Calculated properties

Formula & Space group & Method & Result \\
\hline
tetragonal Al4 Rh1 Si2 Sr1 & P4/mmm, tetragonal & MS2 & mean atomic volume 18.2 Å³/atom \\
TiTaAl2 & Cmmm & PBEsol & electronic DOS in a window of about ±0.2 eV centered on the Fermi energy 0.618 states/eV per atom; avg. Fermi velocity vF 4.314 10⁵ m/s; Voigt–Reuss–Hill shear modulus 71.88 GPa; E_VRH 184.9 GPa; orientationally averaged unscreened plasma frequency 5.223 eV; bulk resistivity × MFP, directional mean 9.637 10⁻¹⁶ Ω m² \\
triclinic ordered HgSe0.5S0.5 & P1, triclinic & MACE-MPA-0+D3(BJ) (machine-learned potential) & Voigt–Reuss–Hill shear modulus 13.71 GPa; E_VRH 35.18 GPa; maximum zone-centre phonon frequency ω_max of the modelled cell 311.1 1/cm; ΔE_mix vs. P3221 HgSe and P3221 HgS 2.173 meV per atom; Poisson's ratio (Voigt–Reuss–Hill average) 0.283; longitudinal sound speed in the polycrystalline material 2.313 km/s \\
orthorhombic Fe4 W1 & Fmmm, orthorhombic & HSE06 & theoretical Eg 0.00 eV \\